First-principles data

| Formula | Symmetry | System | Theory | V/N [A^3/atom] |
|---|---|---|---|---|
| C2INO | P-1 | at 8 GPa | rVV10 | 14.8 |